Simulation summary

Ca3NiAg (space group P21/m) | DFT (r2SCAN) | E_f -0.16 eV atom⁻¹